Computed values

* freestanding HfO2 membrane with (001) faces and 6 cation layers, derived from the polar oIII polymorph (Pca2_1), polar axis c, 1×2 cell, with 2 × (OH⁻ added on the positive face and H⁺ added on the negative face), doped with 1 N for O and 1 F for O per 52 Å² cell, dopants in the outermost cation layer at the polarization's positive face: r2SCAN on r2SCAN+rVV10 geometries (remark: not checked against measurements; includes a lasting rearrangement of the host) N doping energy relative to HF and NH3 as reactants and H2O as product 0.178 eV per N
* tetragonal PbZr0.5Ti0.5O3(001) thin film (space group P4mm) with vanadium (001) top and bottom electrodes shorted together, 17 cation planes thick, ending in PbO, ordered alloy, bcc V strained to fit the film, single domain: r2SCAN+rVV10 (remark: not checked against measurements; the electrode is strained by up to 5.3%; an interface reacted) P_z(film center)/P_z(bulk) 98 %
* amorphous SiO2 terminated by -OSi(CH₃)₃ at 2.1 nm⁻² and -OH at 2.1 nm⁻², etch step (*O)3Si(OH) + HF(g) + NH3(g) → (*O)2SiF(OH) + *OH + NH3(g) (HF breaking the Si-O back bond, with NH3 as the proton's relay), Si site with initial Si-O bond lengths of 1.60, 1.61, 1.62 and 1.65 Å, cleavage of the 1.61 Å bond, 1.45 nm² surface cell: r2SCAN+rVV10 (remark: not checked against measurements; a better way to the gas may need less; one patch of a glass that a learned potential made; one site of one small amorphous model) desorption energy of the gas-phase product 0.63 eV
* zincblende BP, Mn_i center, at the chemical-potential limit giving the lowest formation energy, Δμ(Mn) = -0.68 eV (elemental reference): r2SCAN with HSE06 band edges (remark: a lower state may be missing; not checked against measurements) formation energy at the VBM for charge state +2 3.42 eV, formation energy at the VBM for charge state +1 3.58 eV, formation energy at the VBM for charge state 0 4.42 eV, formation energy at the VBM for charge state -1 5.92 eV, formation energy at the VBM for charge state -2 8.84 eV, formation energy with the Fermi level at midgap 4.42 eV
* polar Pca2_1 ZrO2(001) slab between the (110) faces of two tungsten electrodes shorted together, 8 cation planes thick, bcc W strained to fit the film, abrupt single-domain model, polarization counted from cubic fluorite, with 1/2 O added and 1/2 H added for each outermost cation at its top interface, polarized toward the top interface: r2SCAN+rVV10 (remark: not checked against measurements) shift in the top-electrode electron injection barrier, referenced to the stoichiometric interface -0.60 eV
* amorphous In-Ga-Zn-O (In:Ga:Zn = 5:1:3), In atom (neighbours O at 2.07, 2.12, 2.15 and 2.23 Å; nearest metal Ga at 2.98 Å; 2.04 Å from the defect) with the most spin in its sphere at an O vacancy with one H 2.3 Å away (charge 0; as H on metal; the missing O was bonded to 3 In and 1 Zn; the metals nearest to the vacant site are In at 1.9 Å, In at 2.0 Å, In at 2.7 Å, Zn at 2.7 Å and In at 3.4 Å): LAK on r2SCAN geometries (remark: a learned potential made the glass; the structure isn't a minimum in HSE06; this form is never the stable one in HSE06) l = 0 component of the spin population in the atom's PAW augmentation sphere 0.052 electrons, p-electron spin moment of the atom within its PAW sphere 0.064 electrons, on-site d spin population (PAW sphere) 0.008 electrons
* decomposition of surface-bound N2O to surface-bound NO and nitrogen adatom on Pt(111): optB88-vdW//rev-vdW-DF2 (remark: not checked against measurements) ΔE_rxn (species adsorbed separately) -0.93 eV
* interstitial H near the interface of amorphous HfO2 on monolayer WS2, 6.0 Å into the amorphous HfO2 from interface 1, bonded to 1 O at charge +1, bonded to 2 Hf at charge -1: r2SCAN+rVV10 (remark: one site in one model; shallow levels aren't counted; its depth differs with its charge) stable charge state q for all Fermi levels in the gap of the WS2 monolayer 1 e
* Si(110), with one H on each top Si atom, etch step (*Si)(*SiH)2SiCl + HF(g) → (*Si)(*SiH)SiClF + *SiH2 (HF breaking the Si-Si chain bond), 1.25 nm² cell: HSE06-D3(BJ)//r2SCAN+rVV10 (remark: its k-points omit Γ, so the gap may be too wide) calculated band gap of the thin slab before the reaction step, including surface states 2.51 eV, position of the slab's highest filled level prior to reaction, with the vacuum level set to zero -5.71 eV, pre-reaction lowest unoccupied energy level of the slab with respect to vacuum -3.20 eV, calculated E_g of the thin slab at the TS, surface states included 2.47 eV, calculated bandgap of the thin slab with surface states in the adsorbed-product configuration 2.47 eV
* gas-phase dissociative electron attachment e⁻ + La(NMe2)3 → La(NMe2)2 + NMe2⁻: PBE0-D3(BJ)//ωB97X-D3(BJ) (remark: not checked against measurements) minimum energy thermochemically required for the reaction at 0 K 2.85 eV
* p(2×2) asymmetric-dimer phase of bare Ge(100), band of the symmetric C-H stretch of CH3 bonded to N (the higher in wavenumber of 2 such; 2 modes per cell) at the reacting site after the step Hf(NEtMe)4 → Hf(NEtMe)3* + NEtMe*, simulation cell of 1.3 nm²: r2SCAN+rVV10 (remark: the product may have lower forms) intensity-weighted band centre (harmonic) 2981 cm^-1, anharmonic vibrational frequency in the Morse approximation 2848 cm^-1, harmonic frequency with H replaced by D 2138 cm^-1
* 4H-SiC, nearest-neighbor Be_Si–Ge_Si pair, 4H polytype, charge -1, spin 1/2, on the hexagonal site of Si and the hexagonal site of Si, about C1 symmetry, nucleus: Si with 4 C at 1.86 to 1.90 Å, 1.86 Å from the atom with the most spin: DD-PBE0 on HSE06 geometries (remark: the isotropic part lacks core polarization) isotropic ²⁹Si hyperfine parameter A_iso 25.1 MHz, anisotropic HF interaction constant b for ²⁹Si (defined by A∥ = a + 2b) -1.38 MHz
* RuTi [Pm-3m, no. 221], F at a vacancy trap on the Ti sublattice, F with 1 Ru and 4 Ti neighbors, one Ru having left its site to become an antisite on the Ti sublattice: DFT (r2SCAN) closest F-Ru contact 2.13 Å, closest F-Ti contact 2.14 Å, off-center displacement of F from the vacancy at the nearest ideal Ru site 1.13 Å
* dimerized Si0.5Ge0.5(100)-(2×1) with all dimer atoms singly capped by fluorine, etch step (*Ge)(*Si)(*SiF)GeF + F2(g) → (*Ge)(*SiF)GeF2 + *SiF (F2 breaking the Ge-Si back bond), Ge with F at 1.75 Å, Si at 2.40 and 2.47 Å and Ge at 2.44 Å in the initial state, 2.40 Å bond ruptured, 1.22 nm² per cell: r2SCAN+rVV10 (remark: one random arrangement of the alloy) ΔZPE_rxn (separated reactants → product) 0.06 eV
* initially bare ZrN(100), after adsorbing 19.1 S per nm², reaction H2S(g) → S(surface) + H2(g), 0.84 nm² cell: RPBE//r2SCAN+rVV10 (remark: not checked against measurements; a rebuilt layer, which a real surface needn't reach; the slab may be too thin) coverage-averaged reaction energy, 0 → this coverage -0.16 eV
* reaction 5 Ti(N(CH3)2)2Cl2(g) + 22 SiHCl3(g) → Ti5Si3(s) + 19 SiCl4(g) + 10 CH3NCH2(g) + 16 H2(g): rev-vdW-DF2 (remark: this method missed its lab check, putting depositions too far uphill) electronic energy of reaction 17.30 eV, reaction free energy at 200 °C with each gas at 1 bar 6.07 eV, reaction free energy at 300 °C with each gas at 1 bar 4.20 eV, reaction free energy at 400 °C with each gas at 1 bar 2.30 eV
* InP [P63mc, no. 186], wurtzite, (0001)[2-1-10] shear, all other stress components relaxed: HSE06 on r2SCAN geometries (remark: on a coarse k-mesh that may miss the band edges) band-gap energy at the highest point of the r2SCAN stress–strain curve 0.67 eV
* a free-standing (100) film of 6 cation layers cut from cubic (fluorite, Fm-3m) CeO2, with 1 HCl taken up on each face per 29 Å² cell: r2SCAN+rVV10 (remark: not checked against measurements) cation Bader charge averaged over cation layer 1 on both sides (layer 1 = outermost) 2.35 e, cation Bader charge averaged over cation layer 2 on both sides (layer 1 = outermost) 2.38 e, cation Bader charge averaged over cation layer 3 on both sides (layer 1 = outermost) 2.38 e
* transition state of the gas-phase oxidative addition Rh(C2H4)(acac) + CH4 → RhH(C2H4)(acac)(CH3), singlet path; acac: acetylacetonate: ωB97X-D3(BJ) modulus of the imaginary frequency ω‡ 303 cm^-1, Hirshfeld partial charge summed over the first reactant's atoms 0.10 e
* elementary step SiHCl3* → SiCl3* + H* on NiSi(111) (Ni/Si termination) precovered with 1.9 cyclopentadienyl (Cp) per nm², A = 1.54 nm²: harmonic transition-state theory on RPBE//rev-vdW-DF2 (remark: the saddle is mainly another motion than the bond's breaking; may be too fast, as any rise to the separated fragments isn't counted; the reactant is unbound in this method, so this means little) base-10 logarithm of the forward reaction rate constant in s⁻¹ at 200 °C 7.0, base-10 logarithm of the forward reaction rate constant in s⁻¹ at 300 °C 7.8, base-10 logarithm of the forward reaction rate constant in s⁻¹ at 400 °C 8.4
* amorphous In-Ga-Zn-O (In:Ga:Zn = 3:1:1), O atom (bonded to 2 In and 2 Zn; to 1 In and 2 Zn without the defect; 2.71 Å from the defect) at an O vacancy holding one H (charge -1; as H on metal; the missing O was bonded to 2 In and 2 Zn; nearest metals Zn at 1.8 Å, Zn at 1.9 Å, In at 2.1 Å, In at 2.6 Å and Zn at 3.7 Å): LAK on r2SCAN geometries (remark: such values missed their lab check; a learned potential made the glass; it may ionize in a larger cell; metals trap two of the electrons, and in HSE06 such forms are almost never as stable as charge +1) C_Q(¹⁷O) 4.37 MHz
* RuSi [Pm-3m, no. 221], sheared along [1-11] on (110), cell otherwise free to relax: DFT (r2SCAN) frequency of the softest non-translational phonon mode in a small supercell under 10.5% shear strain (negative values denote imaginary modes) 2.00 THz
* clean cubic TaN(100) in a distorted geometry, In atom (in Cl2In; bonded to 2 Cl, and to Ta of the surface) of reacted InCl3 (split into Cl2In (on Ta) and Cl (on Ta)), at a coverage of 0.65/nm²: PBEsol ΔSCF on r2SCAN+rVV10 geometries (remark: not checked against measurements; the thin slab distorts; the surface is metastable, as it has a lower form; the slab is probably too thin, so it may be 0.4 eV off; other products may be lower) E_B(In 3d5/2) + Φ(adsorbate-free surface) − E_B(In 3d5/2 of In bonded to 3 Cl in gas-phase InCl3) -5.38 eV
* bilayer of GaSe-type GaInSe2 (Se-In-Ga-Se from the bottom) on SnSe2 in AbC BaaB stacking, stacking sequence read from the bottom up, capital letters denote anions, lattice-matched by strain: DFT-LDA (remark: not checked against measurements) valence-band maximum (VBM) vs. vacuum above the slab -5.763 eV, E_C − E_vac,top -5.259 eV
* substitutional Zr at a site 1.4 Å below the Mo(100) surface: rev-vdW-DF2 z(Zr) − z(top atoms of clean surface) -1.29 Å, off-site relaxation distance of zirconium 0.15 Å, distance between Zr and the closest Mo atom 2.74 Å, Zr Bader charge 1.01 e, maximum displacement of the host atoms 0.42 Å
* layered hexagonal (held flat) GaN with Mg on 8.33% of the cation sites and Zr on 8.33% of the cation sites, clamped to the wurtzite phase's (0001) plane at 0% biaxial strain, one quasi-random Ga40Mg4Zr4N48 cell: r2SCAN+rVV10 cell volume divided by the number of cation sites 22.48 Å³, ratio of the c to the a lattice parameter 1.538, mean of the two in-plane normal stresses (positive in tension) -18.2 GPa
* Au transport along the Σ11 (113)/[1-10] symmetric tilt grain boundary in face-centred cubic Cu: DFT (r2SCAN) (remark: this method missed its lab check) diffusion activation energy along [1-10], including any defect formation 1.33 eV, diffusion activation energy along [33-2], including any defect formation 1.82 eV, activation energy in the easiest direction minus the bulk value -0.46 eV, activation energy of the triple product sδD_gb minus that of bulk diffusion (easiest direction) -0.72 eV
* zinc-blende GaP [F-43m], vacancy of Ga next to interstitial H, charge -1, spin 1/2, about Cs symmetry, nucleus: Ga with 4 P at 2.34 to 2.39 Å, 5.83 Å from the atom with the most spin, mean of 2 alike: r2SCAN on HSE06 geometries integrated spin magnetization in the atom's Voronoi volume 0.014 electrons
* reaction SiHCl3* → SiCl3* + H* on Si-terminated MnP-type RhSi(011) (axes b < a < c) precovered with 3.8 CH2CHCH2 per nm², A = 1.58 nm²: r2SCAN+rVV10//rev-vdW-DF2 (remark: the same calculation in rev-vdW-DF2 missed its lab check on clean surfaces' barriers; the layer has a lower arrangement that the search missed; the layer rearranges into a higher form than its reference, and a lower one may exist; it binds differently on the clean surface; further bonds break past the saddle) change in apparent activation energy relative to the clean surface, both measured from the gas phase 0.55 eV
* conversion of WBr5(g) + 5/8 Si2H6(g) into W(s) + 5/4 SiBr4(g) + 15/8 H2(g): ωB97M-V with measured sublimation enthalpies (remark: this method missed its lab check) reaction enthalpy at 298 K -4.01 eV
* AlN(0001) with NH2 on three in four of the top Al atoms and NH3 on the rest, one impact of a neutral 50 eV Ar atom, normally incident, straight-line path 0.88 Å from one H at a height of 0.5 Å above the top and 0.77 Å from a second H at a height of 0.3 Å above the top, T_s = 0 K, depth positive into the host from its highest atom, negative above: r2SCAN molecular dynamics (remark: one trajectory, not a mean) slab KE at t = 250.6 fs 12.50 eV, slab KE at t = 290.9 fs 15.50 eV
* alpha-Al2O3 [R-3c], La on Al's site next to a vacancy of O, in its lowest form at each charge: hybrid DFT (HSE06) (remark: not checked against measurements) relaxation volume in charge state +2 with the Fermi level at the valence band maximum 15.6 Å³, defect relaxation volume in charge state +2 at E_F = E_CBM 32.0 Å³, linear strain dependence of the formation energy under in-plane biaxial tension on (001), defect charge +2, Fermi level pinned at the valence band edge -116 meV/%, rate of change of the formation energy with uniaxial-stress tensile strain along [100], q = +2, Fermi energy at the valence band edge, lowest value over orientations -62 meV/%, upper limit over orientations of the formation energy vs. tensile strain slope, uniaxial stress along [100], charge +2, Fermi energy at the valence band edge -13 meV/%